First-principles data

Task: estimate the PBE result for ZrHfSi2 [Pmmn] (remark: doubtful: it includes the strain energy of another functional's geometry).
Answer: E_form -0.50 eV per atom